Simulation summary

- Ru2CoPtNi2 (P4mm): LDA total magnetic moment per atom 0.15 μB per atom
- ScGeTe₄ (Cmc2₁, orthorhombic), under 1.5 GPa: r2SCAN+rVV10 V/N 28.4 Å³ per atom
- W₁₆AgAu (C2/m, monoclinic): r²SCAN heat of formation 0.28 eV atom⁻¹
- Gd₄Fe₃ReSi₄ (I4̄2m, tetragonal): PBEsol heat of formation -0.62 eV atom⁻¹